Calculated properties

| crystal | space group | system | theory | energy of substitution [eV] |
|---|---|---|---|---|
| InAl3PAs3 | Pmm2 | Pb substituting for In, 1 in 4 | r²SCAN+rVV10 | 1.7 |
| PbSi5Ge6 | P3m1 | P substituting for Ge (site 2 of 6), 1 in 18 | PET-OMat-S (machine-learned potential) | -0.3 |